DFT-r2SCAN predicts that an Rh atom dissolved interstitially in amorphous La2O3 (charge state q = -1, lowest-energy site per supercell, averaged over supercells) (remark: this method missed its lab check; a learned potential made the glass) has a shortest Rh–X distance (X = any atom) of 2.08 Å.